Calculated properties

DFT (r2SCAN) predicts that O vacancy close to the Si(001)/Si₄O₅N₂ interface (0.8 Å into the amorphous Si4O5N2 from interface 1, total charge 0, reaction: among the atoms of Si-Si + HF, a step that breaks F-H and forms Si-F and Si-H) (remark: one path at one site in one model; an end point may not be fully relaxed; may include a change elsewhere in the stack; the path dips below its end; the products have a lower arrangement; not checked against measurements) has a reaction energy (final less initial state) of -2.98 eV. HISS gives threefold-coordinated Ge atom bonded to two Ge and one O, close to the Al₂O₃/Ge(001) interface (0.3 Å into the Ge from interface 2, the lower (001) face of Ge against Al2O3, total charge 0, reaction: Ge-H + HF → Ge-F + H2) (remark: one path at one site in one model; the reactants have a lower arrangement; the products have a lower arrangement; not checked against measurements) a reaction energy (final less initial state) of 0.80 eV. HISS predicts that a near-interface Ga dangling bond with three N back-bonds at SiO₂ on both polar faces of Al₀.₂₅Ga₀.₇₅N (0.6 Å into the Al0.25Ga0.75N from interface 1, the metal face, (0001), of Al0.25Ga0.75N against SiO2, total charge 0, reaction: among the atoms of Ga• + NH3, a step that breaks Ga-N and N-H and forms Al-N and Ga-H) (remark: one path at one site in one model; the molecule starts bonded to another atom; an end point may not be fully relaxed; the path dips below its start; not checked against measurements) has a reaction energy (final less initial state) of 0.85 eV. RPBE predicts that an O vacancy near the interface of SiO2 on the polar faces of 4H-SiC (3.5 Å into the amorphous SiO2 from interface 1, the Si face, (0001), of 4H-SiC against SiO2, total charge 0, reaction: Si-Si + NH3 → Si-NH2 + H-Si) (remark: one path at one site in one model; the bonds that change differ from those named; not checked against measurements) has a reaction energy (final less initial state) of 0.09 eV. HISS gives an N vacancy near the interface of Si3N4 on the polar faces of Al0.25Ga0.75N (5.0 Å into the amorphous Si3N4 from interface 1, the metal face, (0001), of Al0.25Ga0.75N against Si3N4, total charge +1, reaction: among the atoms of the N vacancy + H2, a step that breaks Si-N, Si-N and H-H and forms H-Si, N-Si, Si-H, Si-H and Si-N) (remark: one path at one site in one model; not checked against measurements) a reaction energy (final less initial state) of -3.40 eV. RPBE gives the •Si≡Si3 defect near the HfSiO₄/Si(001) interface (0.6 Å into the Si from interface 1, the upper (001) face of Si against HfSiO4, total charge 0, reaction: Si• + H2S → Si-SH + H) (remark: one path at one site in one model; the released atom ends up bonded, not free; an end point may not be fully relaxed; the path dips below its start; not checked against measurements) a reaction energy (final less initial state) of 0.12 eV. DFT (r2SCAN) gives oxygen vacancy (V_O) close to the interface between amorphous HfO₂ and amorphous SiO₂ (1.4 Å into the amorphous SiO2 from interface 2, total charge +1, reaction: H in the O vacancy → the vacancy + H on a nearby anion) (remark: one path at one site in one model; an end point may not be fully relaxed; may include a change elsewhere in the stack; the reactants have a lower arrangement; not checked against measurements) a reaction energy (final less initial state) of 1.04 eV. DFT (r2SCAN) gives a regular O atom near the interface of SiO2 on Si0.75Ge0.25(001) strained to Si (0.2 Å into the Si0.75Ge0.25 from interface 2, total charge +1, reaction: H in a bond of the channel → H on the interface's O) (remark: one path at one site in one model; not checked against measurements) a reaction energy (final less initial state) of 0.09 eV. RPBE gives an O₂Si≡Si• centre near the SiO₂/Si(110) interface (1.4 Å into the amorphous SiO2 from interface 1, total charge 0, reaction: among the atoms of Si• + H2S, a step that breaks S-H and forms Si-H) (remark: one path at one site in one model; the reactants have a lower arrangement; the products have a lower arrangement; not checked against measurements) a reaction energy (final less initial state) of -0.14 eV. HISS predicts that an O-vacancy defect near the Hf₀.₅Zr₀.₅O₂(100) (orthorhombic)/Al₂O₃ (amorphous) interface (5.9 Å into the orthorhombic Hf0.5Zr0.5O2 from interface 1, total charge 0, reaction: among the atoms of the O vacancy + H2, a step that breaks Zr-H and Hf-H and forms Hf-H) (remark: one path at one site in one model; the start was held apart, and is no minimum; not checked against measurements) has a reaction energy (final less initial state) of -0.89 eV. r2SCAN+rVV10 predicts that a regular Al-O bond near the interface of Al2O3 on 4H-SiC(0001) (1.3 Å into the amorphous Al2O3 from interface 1, the Si face, (0001), of 4H-SiC against Al2O3, total charge 0, reaction: among the atoms of Al-O + HF, a step that breaks O-H and forms O-H) (remark: one path at one site in one model; not checked against measurements) has a reaction energy (final less initial state) of 0.39 eV. RPBE gives oxygen vacancy (V_O) close to the interface between amorphous Al₂O₃ and amorphous SiO₂ (6.1 Å into the amorphous SiO2 from interface 1, total charge 0, reaction: among the atoms of Si-Si + a free H atom, a step that forms Si-H) (remark: one path at one site in one model; may include a change elsewhere in the stack; the start is hardly a minimum; not checked against measurements) a reaction energy (final less initial state) of -3.12 eV. r2SCAN+rVV10 predicts that a regular hafnium–oxygen bond near the interface of HfO₂ on GaAs(110) (1.8 Å into the amorphous HfO2 from interface 1, the upper (110) face of GaAs against HfO2, total charge 0, reaction: Hf-O + H2 → Hf-H + H-O) (remark: one path at one site in one model; the reactants have a lower arrangement; the products have a lower arrangement; not checked against measurements) has a reaction energy (final less initial state) of 0.72 eV. DFT (r2SCAN) gives an N vacancy near the interface of Al2O3 on Al0.25Ga0.75N(0001) (4.0 Å into the Al0.25Ga0.75N from interface 1, the Ga face, (0001), of Al0.25Ga0.75N against Al2O3, total charge +1, reaction: the N vacancy + H2 → 2 H on its cations) (remark: one path at one site in one model; the H2 is bound to the site; the start was held apart, and is no minimum; not checked against measurements) a reaction energy (final less initial state) of -1.85 eV. r2SCAN+rVV10 predicts that an Hf3≡O• dangling bond near the a-HfO₂/1L MoS₂ interface (1.4 Å into the amorphous HfO2 from interface 2, total charge 0, reaction: O-H + H′2 → O-H′ + HH′) (remark: one path at one site in one model; not checked against measurements) has a reaction energy (final less initial state) of 0.00 eV. DFT (r2SCAN) predicts that a near-interface As dangling bond backed by Al, Ga and In (one each) in an Al₂O₃ on As-terminated In₀.₅Ga₀.₅As(001) stack (1.1 Å into the In0.5Ga0.5As from interface 1, the upper As-terminated (001) face of In0.5Ga0.5As against Al2O3, total charge 0, reaction: among the atoms of As-H + HF, a step that breaks As-H, Al-O and F-H and forms As-As, O-Al, O-Al, Al-O, Al-O and H-H) (remark: one path at one site in one model; an end point may not be fully relaxed; may include a change elsewhere in the stack; not checked against measurements) has a reaction energy (final less initial state) of -1.50 eV.